Calculated properties

At the transition-state theory on optB88-vdW//r²SCAN+rVV10 (no better than guessing on published processes) level, the initial uptake of tricarbonyl(cycloheptatriene)molybdenum with no inhibitor on uncovered Mo(110) compared with hydroxyl-covered monoclinic ZrO2(-111), bridging OH density 4.5 nm⁻² (precursor at 10 Pa) (remark: r2SCAN+rVV10 missed its lab check on sticking probabilities; first steps on ideal surfaces, not a film's selectivity; the limits are for a further step that takes 1 s or no time; this approach missed its lab check on selectivity; uptake on Mo(110) may be too high) shows a lower bound on the base-10 logarithm of the uptake rate on Mo(110) relative to ZrO2 at 150 °C of 0.5, a lower bound on the base-10 logarithm of the uptake rate on Mo(110) relative to ZrO2 at 250 °C of 1.5, a lower bound on the base-10 logarithm of the uptake rate on Mo(110) relative to ZrO2 at 350 °C of 2.3, an upper bound for the uptake rate on Mo(110) relative to that on ZrO2, as log10, at 150 °C of 10.2, an upper bound for the uptake rate on Mo(110) relative to that on ZrO2, as log10, at 250 °C of 11.8 and an upper bound for the uptake rate on Mo(110) relative to that on ZrO2, as log10, at 350 °C of 12.8.